C (Fd-3m), I on C's site, charge +1, no free-carrier scattering; PBEsol (partly with r²SCAN force constants) + T-matrix and Boltzmann transport (remark: the same calculation in r2SCAN missed its lab check on dopants that give free carriers; from a small supercell, whose images affect the defect strongly; the force constants are rough); lattice thermal conductivity at 300 K for a defect concentration of 1 × 10¹⁷ cm⁻³ 2270 W/m-K; k$_L$ (300 K, defect conc. 1e18 cm⁻³) 2050 W/m-K; κ$_{ph}$ (T = 300 K, n$_{def}$ = 1 × 10¹⁹ cm⁻³) 1270 W/m-K; phononic thermal conductivity at 300 K with 1 × 10²⁰ defects per cubic centimeter 362 W/m-K
ZnO, S substitutional on O (S$_\text{O}$), isotropic average, with 1e20 neutral defects per cm³; PBEsol (partly with r²SCAN force constants) + T-matrix and Boltzmann transport (remark: the same calculation in r2SCAN missed its lab check); LTC at 300 K with the defect modelled solely by its mass difference ΔM 45.9 W/m-K; κ$_L$ (300 K, defect IFC perturbation only) 39.6 W/m-K
MgO (Fm-3m), Sb on Mg's site, charge +1, no free-carrier scattering, 1e20 defects/cm³; HSE06 (partly with r²SCAN force constants) + T-matrix and Boltzmann transport (remark: the same calculation in r2SCAN missed its lab check on dopants that give free carriers; the defect's scattering is probably a little low); LTC at 300 K with a 20 nm boundary MFP 15.2 W/m-K; LTC at 300 K with a 100 nm boundary MFP 22.1 W/m-K; LTC at 300 K with a 1000 nm boundary MFP 28.8 W/m-K
bromellite (BeO), Li substitutional on Be (Li$_\text{Be}$), charge state -1, free-carrier scattering neglected, defect concentration 1 × 10²⁰ cm⁻³, directionally averaged; r²SCAN + T-matrix and Boltzmann transport (remark: this method missed its lab check on dopants that give free carriers); LTC at 300 K with the defect modelled solely by its mass difference ΔM 350 W/m-K
beta-SiC, Ta substitutional on Si (Ta$_\text{Si}$), q = +1, defect density 1×10²⁰ cm⁻³, without phonon-carrier scattering; PBEsol (partly with r²SCAN force constants) + T-matrix and Boltzmann transport (remark: the same calculation in r2SCAN missed its lab check on dopants that give free carriers; from a small supercell, whose images affect the defect strongly); LTC at 300 K with the defect modelled solely by its mass difference ΔM 166 W/m-K
diamond-cubic Ge (Fd-3m), Al on Ge's site, charge -1, no free-carrier scattering, 1e20 defects/cm³; r²SCAN + T-matrix and Boltzmann transport (remark: this method missed its lab check on dopants that give free carriers); LTC at 300 K with the defect modelled solely by its mass difference ΔM 54.4 W/m-K; κ$_L$ (300 K, defect IFC perturbation only) 54.3 W/m-K
GaN, P substitutional on Ga (P$_\text{Ga}$), q = +2, defect density 1×10²⁰ cm⁻³, without phonon-carrier scattering; HSE06 (partly with r²SCAN force constants) + T-matrix and Boltzmann transport (remark: the same calculation in r2SCAN missed its lab check on dopants that give free carriers; the defect's scattering is probably a little low); κ$_{lat}$ perpendicular to c at 300 K 152 W/m-K; κ$_L$ ∥ c at 300 K 143 W/m-K
ZnInGaO4 (R3m), V on Zn's site, ordered model, charge +3, no free-carrier scattering, averaged over directions; HSE06 (partly with r²SCAN force constants) + T-matrix and Boltzmann transport (remark: the same calculation in r2SCAN missed its lab check on dopants that give free carriers; the defect's scattering is probably a little low; the real, disordered material conducts heat much less well); lattice thermal conductivity at 300 K for a defect concentration of 1 × 10¹⁷ cm⁻³ 25.4 W/m-K; k$_L$ (300 K, defect conc. 1e18 cm⁻³) 25.2 W/m-K; κ$_{ph}$ (T = 300 K, n$_{def}$ = 1 × 10¹⁹ cm⁻³) 23.6 W/m-K; phononic thermal conductivity at 300 K with 1 × 10²⁰ defects per cubic centimeter 17.3 W/m-K; lattice thermal conductivity at 300 K for a defect concentration of 1 × 10²¹ cm⁻³ 9.01 W/m-K